DFT results

trigonal CaZn₂As₂ [P-3m1, trigonal] was studied in HSE06@PBE, where its calculated smallest direct gap equals 1.083 eV.
Within HSE06@PBE, monoclinic Zn₄SSeTe₂ [Cm, monoclinic] is found to have a calculated smallest direct gap of 1.766 eV.